Simulation summary

As measured, undoped CuAlS2 (chalcopyrite, I-42d) has a band gap of 3.49 eV (direct).
Task: estimate the DFT-HSE06 result for Zn_Cu in CuAu-ordered copper aluminium disulphide (1 in 16).
Answer: calculated largest gap near E_F 2.673 eV and calculated energy of the lowest unoccupied state relative to the highest occupied state 0.000 eV

Q: What does HSE12s give for Ni_Ru (site 1 of 3) in intermetallic Sc6Ru5Fe (C2/m) (1 in 10)?
A: The DOS within ~0.4 eV of E_F is 0.441 states/eV per atom, the spin polarization P close to the Fermi level is -14.10 %, the cell spin magnetic moment is 5.156 μB and the largest local magnetic moment (spin contribution) is 3.374 μB.

Task: estimate the DFT-PBEsol result for Cu substituting for Ni (next to 1 Co and 11 Ni) in CoNi8 (I4/mmm) (1 in 24).
Answer: DOS within ~0.4 eV of E_F 1.373 states/eV per atom, spin polarization P close to the Fermi level -66.39 %, cell spin magnetic moment 18.86 μB and largest local magnetic moment (spin contribution) 1.794 μB

Q: What does DFT-r2SCAN give for intermetallic RhPd5 (Cmmm)?
A: The DOS within ~0.2 eV of E_F is 1.946 states/eV per atom.

Q: What does rev-vdW-DF2 give for the Sc2SbTe (11-20) surface (R3m) (6.0 Å film)?
A: The calculated E_g is 0.00 eV.

Task: estimate the HSEsol result for neutral V_Te (site 2 of 3) in a sheet of Sb6STe8 (30-atom cell).
Answer: calculated largest gap near E_F 1.041 eV and calculated energy of the lowest unoccupied state relative to the highest occupied state 1.041 eV

Task: estimate the r2SCAN+SOC result for the (001) surface of La3PSe2 (Immm) (19.2 Å film).
Answer: E_vac − E_F 2.38 eV

Q: What does DFT (LDA) give for the intermetallic MnAl5 (10-10) surface (P-62m) (4.0 Å film)?
A: The magnetic moment per atom is 0.34 μB/atom.

Task: estimate the DFT-r2SCAN result for As_S in NaLiH2S2 (C2) (1 in 8).
Answer: length of lattice vector a 5.881 Å, b-axis lattice constant 5.836 Å, lattice parameter c 6.668 Å, d_avg (doped site to nearest atom) 1.536 Å and per-atom volume change ΔV/V_0 3.606 %

Task: estimate the MGGAC result for the (11-20) face of ULa2O6 (uranium lanthanum oxide) (P-3m1) (7.8 Å film).
Answer: valence band maximum below the vacuum level 4.97 eV

Q: What does DFT-PBEsol give for Nb5C2 (P-1)?
A: The DOS within ~0.4 eV of E_F is 0.638 states/eV per atom.

Task: estimate the OFR2 result for a (110) slab of intermetallic MgRu2Al3 (about 9 Å thick (on the ordered crystal's own axes), with Ga for the outermost Al).
Answer: DOS within ~0.2 eV of E_F 0.465 states/eV per atom

Q: What does DFT-r2SCAN give for the intermetallic HfNbMn2 (110) surface (Fm-3m) (4.3 Å film)?
A: The calculated E_g is 0.00 eV.

Q: What does DFT-HSE06 give for the (010) surface of SrMnZrN3 (P21/m) (9.9 Å film) (remark: doubtful)?
A: The E_vac − E_CBM is 2.45 eV.

Q: What does DFT-HSE06 give for the Pb2HgO2Cl2 (110) surface (C2/m) (11.0 Å film)?
A: The E_vac − E_CBM is 3.10 eV.

Q: What does DFT-PBEsol give for Zn_Al (4-fold site) in CaAl2SiO6 (Cc) (1 in 8)?
A: The substitutional energy is 6.27 eV.

Task: estimate the optB88-vdW result for the (110) face of ZrTi2Nb2N5 (zirconium titanium niobium nitride) (I4mm) (8.7 Å film).
Answer: E_vac − E_F 3.03 eV

Q: What does DFT-PBEsol give for the intermetallic Ta2NbRu2Cu (110) surface (P4mm) (6.4 Å film)?
A: The DOS within ~0.2 eV of E_F is 0.650 states/eV per atom.

Task: estimate the DFT-r2SCAN result for N_O (site 4 of 4) in Ti3VO8 (titanium vanadium oxide) (P2/m) (1 in 32).
Answer: calculated largest gap near E_F 0.661 eV and calculated energy of the lowest unoccupied state relative to the highest occupied state 0.661 eV

Q: What does DFT (LDA) give for Mg_Al in aluminium orthovanadate (P2/c) (1 in 4)?
A: The cell spin magnetic moment is 1 μB and the largest local magnetic moment (spin contribution) is 0.457 μB.

Task: estimate the MS-B86bl result for the (010) surface of Ag3SF2 (Immm) (4.9 Å film) (remark: doubtful: it includes the strain energy of another functional's geometry).
Answer: surface energy σ 0.17 J/m2

Q: What does SevenNet-l3i5 (machine-learned potential) give for intermetallic Ca3Rh (Pnma)?
A: The frequency of the lowest Γ-point optical mode (negative values denote imaginary frequencies) is 33.48 1/cm.

Experimentally, VO2 (P21/c) has a work function of 4.81 eV.
Task: estimate the DFT-PBEsol result for the vanadium(IV) oxide (100) surface (P-1) (13.8 Å film).
Answer: E_vac − E_F 4.53 eV

Task: estimate the DFT-PBEsol result for the (001) face of ScPtGe (scandium platinum germanide) (Pnma) (7.4 Å film).
Answer: DOS within ~0.2 eV of E_F 0.545 states/eV per atom

Q: What does DFT-r2SCAN give for Mg substituting for Mo (6-fold site) in Mo3B2 (P4/mbm) (16.7% Mg)?
A: The length of lattice vector a is 6.020 Å, the lattice parameter c is 3.164 Å, the average nearest-neighbor distance at the 6-coordinate dopant site is 2.428 Å and the per-atom volume change ΔV/V_0 is 0.504 %.

Task: estimate the DFT-HSE06 result for a neutral O vacancy (next to 4 In) in In4SnO8 (C2/m) (26-atom cell, from the pure elements) (remark: doubtful: it includes the strain energy of another functional's geometry).
Answer: defect formation enthalpy ΔH_f 3.73 eV

Q: What does WC give for β-NiMn?
A: The DOS within ~0.4 eV of E_F is 0.727 states/eV per atom, the spin polarization P close to the Fermi level is -47.27 % and the largest local magnetic moment (spin contribution) is 3.443 μB.

Q: What does DFT-PBEsol give for Pd_Ru in Ru2B3 (ruthenium boride) (P63/mmc) (3.57% Pd)?
A: The DOS within ~0.4 eV of E_F is 0.230 states/eV per atom.

Q: What does DFT-r2SCAN give for Cu_Al (site 2 of 2) in strontium dialuminate (C2/c) (1 in 16)?
A: The cell spin magnetic moment is 2 μB and the largest local magnetic moment (spin contribution) is 0.986 μB.

Task: estimate the DFT-r2SCAN result for MgLa2Zn (Fm-3m).
Answer: length of lattice vector a 7.716 Å, D_calc 5.314 g/cc, mean distance to the closest neighbouring atom 3.341 Å and smallest interatomic separation 3.341 Å

Q: What does GW (G₀W₀@r2SCAN) give for AuCoO2 (gold cobalt oxide) (R-3m)?
A: The calculated largest gap near E_F is 1.084 eV and the calculated energy of the lowest unoccupied state relative to the highest occupied state is 1.084 eV.

Q: What does PET-OMAD-S (machine-learned potential) give for intermetallic CaNb2IrPt (Fmm2)?
A: The Hill shear modulus is 43.56 GPa, the Young's modulus E in the Hill approximation is 118.7 GPa, the Poisson's ratio (Voigt–Reuss–Hill average) is 0.362, the v_L (polycrystal) is 4.511 km/s, the transverse acoustic velocity v_T in polycrystalline form is 2.095 km/s and the θ_D^el is 256.6 K.